{"formula": "Ca2HgBr6", "sg": "C2/m", "case": "ultrathin sheet, 3 layers", "xc": "HSE06+D3(BJ)", "electron affinity [eV]": 4.68}
{"formula": "(100)-oriented Cd4HgSeTe4 surface", "sg": "Imm2", "case": "4.5 Å film", "xc": "HSE06 hybrid DFT", "electron affinity [eV]": 3.32}
{"formula": "KInS", "sg": "Cmcm", "case": "(001) surface, 12.0 Å film", "xc": "HSE06 hybrid DFT", "electron affinity [eV]": 2.62}
{"formula": "(010)-oriented Cs2BaSn2S4 surface", "sg": "C2/m", "case": "8.3 Å film", "xc": "r2SCAN meta-GGA", "electron affinity [eV]": 1.80}
{"formula": "(11-20)-oriented Mg2Pb2SnS5 surface", "sg": "R3m", "case": "7.9 Å film", "xc": "HSE06 hybrid DFT", "remark": "doubtful: the cells may differ in a second way, such as a distortion that only some of them made, so their differences needn't come from the stated change", "electron affinity [eV]": 2.89}
{"formula": "cubic diamond (C)", "case": "(111) facet, 6.2 Å film, hydrogen-capped", "xc": "r2SCAN meta-GGA", "electron affinity [eV]": 0.53}
{"formula": "Pb2SnSeTe2", "sg": "P3m1", "case": "(11-20) surface, 11.1 Å film", "xc": "GGA-PBEsol", "electron affinity [eV]": 4.06}
{"formula": "SrLa2SnO6", "sg": "P21/c", "case": "(001) surface, 6.0 Å film", "xc": "GGA-PBEsol", "electron affinity [eV]": 3.02}
{"formula": "SrCaMgAsSb", "sg": "Cmc21", "case": "(100) surface, 6.7 Å film", "xc": "r2SCAN meta-GGA", "electron affinity [eV]": 3.18}
{"formula": "(010)-oriented Sc2MnNiO6 surface", "sg": "P21/c", "case": "10.7 Å film", "xc": "PBEsol+U", "remark": "not the ground state", "electron affinity [eV]": 4.71}
{"formula": "CsY2TlSe4", "sg": "P-6m2", "case": "(11-20) surface, 6.2 Å film", "xc": "r2SCAN meta-GGA", "electron affinity [eV]": 2.36}
{"formula": "(010)-oriented CaAl2O4 surface", "sg": "P21/m", "case": "3.8 Å film", "xc": "r2SCAN meta-GGA", "electron affinity [eV]": 1.24}
{"formula": "(100)-oriented Rb2MgClBr3 surface", "sg": "Immm", "case": "12.5 Å film", "xc": "r2SCAN+D3(BJ)", "electron affinity [eV]": 1.58}
{"formula": "(100)-oriented TlAuI6 surface", "sg": "C2/m", "case": "14.7 Å film", "xc": "optB88-vdW", "electron affinity [eV]": 5.24}
{"formula": "RhPoBr", "sg": "C2/m", "case": "ultrathin sheet, 3 layers", "xc": "optB88-vdW", "electron affinity [eV]": 4.35}
{"formula": "Sc2InN3", "sg": "Cmcm", "case": "(001) surface, 9.1 Å film", "xc": "HSE06 hybrid DFT", "electron affinity [eV]": 2.01}
{"formula": "BaMg2Bi2", "sg": "I4/mmm", "case": "(101) surface, 17.6 Å film", "xc": "mBEEF", "electron affinity [eV]": 3.83}
{"formula": "(110)-oriented InSnI3 surface", "sg": "C2/m", "case": "17.2 Å film", "xc": "GGA-PBEsol", "electron affinity [eV]": 3.87}
{"formula": "(11-20)-oriented MgCN2 surface", "sg": "P63/mmc", "case": "8.1 Å film", "xc": "WC", "electron affinity [eV]": 1.81}
{"formula": "(100)-oriented perovskite LuGaO3 surface", "sg": "Pnma", "case": "8.3 Å film", "xc": "r2SCAN meta-GGA", "electron affinity [eV]": 3.43}
{"formula": "(10-11)-oriented ilmenite-type ZnSnO3 surface", "case": "8.7 Å film", "xc": "GGA-PBEsol", "electron affinity [eV]": 5.51}
{"formula": "(010)-oriented Ga2Al3As4Sb surface", "sg": "Imm2", "case": "8.2 Å film", "xc": "HSE06 hybrid DFT", "electron affinity [eV]": 3.92}
{"formula": "NaCdAs", "sg": "Pnma", "case": "(001) surface, 12.0 Å film", "xc": "HSE06 hybrid DFT", "electron affinity [eV]": 2.94}
{"formula": "(11-20)-oriented ordered Ba0.5Sr0.5Te surface", "sg": "R-3m", "case": "9.6 Å film", "xc": "HSE03", "electron affinity [eV]": 2.30}
{"formula": "SrCaCu2P2", "sg": "P-3m1", "case": "(11-20) surface, 8.0 Å film", "xc": "N12", "electron affinity [eV]": 2.33}
{"formula": "(110)-oriented Rb2PdF3Cl surface", "sg": "Amm2", "case": "7.1 Å film", "xc": "HSE06 hybrid DFT", "electron affinity [eV]": 2.13}
{"formula": "Al2S3", "case": "sheet", "xc": "r2SCAN meta-GGA", "electron affinity [eV]": 3.56}
{"formula": "(11-20)-oriented SrBeAsH surface", "sg": "P3m1", "case": "4.0 Å film", "xc": "DFT-LDA", "electron affinity [eV]": 2.84}
{"formula": "ScBiTe3", "case": "neutral scandium antisite on the bismuth site (Sc_Bi) in a sheet, 35-atom cell", "xc": "HSE06 hybrid DFT", "remark": "doubtful", "electron affinity [eV]": 4.56}
{"formula": "(11-20)-oriented RbGdO2 surface", "sg": "R-3m", "case": "7.0 Å film", "xc": "HISS", "electron affinity [eV]": 0.87}
{"formula": "SnPt3S4Se4", "sg": "Cm", "case": "sheet, 1 layer", "xc": "optB88-vdW", "remark": "doubtful", "electron affinity [eV]": 4.96}
{"formula": "(100)-oriented BaMgO2 surface", "sg": "P4/nmm", "case": "9.8 Å film", "xc": "PBEsol+D3", "electron affinity [eV]": 1.40}